LAK with a full core hole on r²SCAN geometries run on amorphous InGaZnO4 (cooled at 270 K/ps), O atom (neighbours Ga at 1.84 Å (which has 4 O), In at 2.10 Å (5 O), In at 2.13 Å (6 O)), defect-free, quenched sample 8, 1 eV broadening, energy scale calibrated to ZnO's measured peak (remark: not checked against measurements; a learned potential made the glass) finished: O K-edge XANES peak height (absolute cross section, peak 1 of 2) = 0.97 Mb, σ_abs at O K-edge peak 2 of 2 = 0.68 Mb
r²SCAN+rVV10//rev-vdW-DF2 run on reaction ZrBr* + H* → Zr* + HBr* on Al-terminated D023-ZrAl3(110) (remark: the same calculation in rev-vdW-DF2 missed its lab check; a lower minimum lies just before the saddle; the top lies below the separated reactants or products) finished: activation energy relative to the separately adsorbed reactants = 2.76 eV
transition-state theory on r²SCAN+rVV10 run on borophosphosilicate glass with a 3:2:14 molar ratio of boron to phosphorus to silicon (model composition Si28B6P4O75), reaction P-O + HBr → P-Br + H-O of one molecule with one P-O bond, cleavage of one 1.56 Å bond chosen for a low-lying transition state, between an attacked P bonded to 4 O and a leaving O bonded to 1 B and 1 P with a bond angle of 110° (remark: not checked against measurements; the glass is a bond-switching model; other bonds change too; the highest of 3 saddles; the molecule is no longer intact at the start; rough, as the saddle's unstable mode wasn't resolved; a higher saddle may lie on the way; no tunnelling or back reaction) finished: log10 of the frequency factor in s⁻¹ at 25 °C, zero-point term included = 10.7, log10 of the frequency factor in s⁻¹ at 400 °C, zero-point term included = 11.6, log10 of the frequency factor in s⁻¹ at 900 °C, zero-point term included = 12.0
LDA run on bilayer of GaSe-type Ga2SeTe (Se-Ga-Ga-Te from the bottom) on GaSe-type Ga2SeTe (Te-Ga-Ga-Se from the bottom) midway between AbbA BaaB and AbbA CbbC stacking, anion positions in capital letters, lowest atomic plane first (remark: not checked against measurements) finished: energy vs. the AbbA BaaB stacking = 13.38 meV per unit cell, interlayer gap Δz between the interfacial atomic planes = 3.168 Å
ωB97M-V/SMD//B3LYP-D4 run on third transition state in the aqueous cleavage of the Si-O bond of Si(NH2)3-OSiH3 (a cluster model of silicon oxynitride) by two HF, 3 further explicit waters, etchant at 1 mol/L, its parts already together, associative path; at this point: Si-F forms finished: Wiberg bond order between the central Si and the leaving O = 0.67, IAO-derived charge of the silicon center = 1.86 e, charge of the departing O atom in the intrinsic atomic orbital basis = -1.02 e, Si-F Wiberg bond order (forming bond) = 0.06
r2SCAN run on non-crystalline In–Ga–Zn oxide with [In]:[Ga]:[Zn] = 1:3:2, Ga atom (with a share of the trapped electrons; neighbours O at 1.86, 1.90, 1.91 and 2.10 Å; nearest metal In at 2.74 Å; 1.76 Å from the defect) at an O vacancy (charge 0; the missing O was bonded to 1 In and 2 Ga; nearest metals Ga at 1.8 Å, In at 1.8 Å, Ga at 2.8 Å, Ga at 3.3 Å and Zn at 3.3 Å) (remark: a learned potential made the glass) finished: number of s electrons gained within the atom's sphere on introducing the defect = 0.05
transition-state theory on r²SCAN+rVV10 run on isolated W adatom at the B-type step (triangular microfacet) on Os(0001) (remark: this method missed its lab check on barriers) finished: step-down hop rate per path at 25 °C = 0.00022 s⁻¹, step-down hop rate per path at 100 °C = 0.38 s⁻¹, step-down hop rate per path at 250 °C = 1900 s⁻¹, step-down hop rate per path at 400 °C = 210000 s⁻¹
HSE06 run on GaN, phosphorus incorporated on the nitrogen sublattice complexed with lithium incorporated on the gallium sublattice, charge -1, spin 1/2, about C3v symmetry, nucleus: Ga with 4 N at 1.90 to 1.97 Å and 1 Li at 2.69 Å, 4.7 Å from the atom with the most spin, mean of 3 alike finished: ⁶⁹Ga quadrupolar coupling constant CQ = -11.2 MHz, EFG asymmetry parameter η = 0.16, net unpaired spin inside the atomic Voronoi polyhedron = 0.004 electrons, integrated p spin density inside the atomic PAW sphere = 0.003 electrons, integrated d spin density inside the atomic PAW sphere = 0.002 electrons
r2SCAN run on HfZrO4 in Pc, interstitial O, net spin 1 μB at charge +1 and 0 μB at charge 0 (remark: one charge is never the lowest (negative U); the host also self-traps holes; such energies were too low in their lab check) finished: vertical optical transition energy for hole ionization at q = +1 = 1.17 eV
HSE06 ΔSCF on r²SCAN geometries run on 4H-SiC, boron incorporated on the silicon sublattice complexed with aluminum incorporated on the silicon sublattice, 4H polytype, charge 0, on the Si site with 4 C at 1.88 to 1.89 Å and the Si site with 4 C at 1.89 to 1.90 Å, atom: Al with 4 C at 1.97 to 2.05 Å, part of the defect (remark: such values missed their lab check, which had only other elements) finished: Al 2p binding energy minus that of aluminum substituting for silicon in charge state -1 = 0.68 eV
TASK on r²SCAN geometries run on α-Ga2O3:Mo (R-3c) with Mo_Ga on 3.12% of Ga sites, 1.3×10²¹ cm⁻³, periodic charge-neutral doping, pristine r2SCAN lattice constants, SOC not included (remark: not checked against measurements) finished: zone-folding-corrected conduction-band group velocity relative to the undoped band's, at the Fermi level that one electron per dopant would give = 0.97, conduction-band spectral weight after unfolding, at the energy one electron per impurity atom would reach = 96 %, Mo-projected weight of the conduction band at the EF expected for one electron per dopant = 1.5 %, fraction of the conduction band on the replaced host atom prior to doping, at the filling level for one electron per dopant = 1.7 %
r²SCAN on HSE06 geometries run on monoclinic ZrO2, oxygen-site vacancy complexed with magnesium incorporated on the zirconium sublattice, charge -1, spin 1/2, on the O site with 3 Zr at a mean 2.09 Å, about C1 symmetry, nucleus: Mg with 6 O at 2.04 to 2.36 Å, part of the defect, 4.22 Å from the atom with the most spin (remark: the isotropic part lacks core polarization) finished: A_iso(²⁵Mg) = -2.30 MHz, ²⁵Mg axial hyperfine parameter b (A∥ = a + 2b) = -0.33 MHz
PBE0-D3(BJ)//ωB97X-D3(BJ) run on the gas-phase protolysis ZrCl4 + PH3 → Zr(PH2)Cl3 + HCl (remark: the same calculation in ωB97M-V missed its lab check on transition metals' reaction enthalpies) finished: enthalpy change from reactants to products at 298 K = 135.2 kJ mol⁻¹
r²SCAN+rVV10 run on (110)-oriented silicon in which every top surface atom carries one H atom, etch step I2(g) → I (on a further Si) + I (on a further Si), with the surface's Si-Si parted, and Si-H formed (the first reaction of I2 near the Si-Si back bond of (*Si)(*SiH)2SiI), 1.25 nm² slab model (remark: not checked against measurements) finished: E_ads of the reactant (negative if bound) = -0.43 eV, energy of the product state with respect to the non-interacting reactants = 0.78 eV
rev-vdW-DF2 run on adsorbed HCOOH on Me-amd-precovered (2.5 nm⁻²) Ir(111), 1.61 nm² cell, Me-amd: N,N'-dimethylacetamidinate (remark: this method missed its lab check on clean surfaces) finished: ΔE_ads (negative for stable adsorption) = -0.85 eV
RPBE on r²SCAN geometries run on Si3N4, recoiling Si atom, β-Si3N4 structure, bonded to 4 N, 182-atom cell at 0 K, kicked along [-0.54 0.06 0.49 -1], 34° from pointing at a bonded neighbour, on a line that passes 0.3 Å from the Si atom 3.0 Å ahead, one trajectory after a recoil of 97.2 eV (remark: not checked against measurements) finished: trajectory maximum of E_pot − E_pot(perfect crystal) = 68.22 eV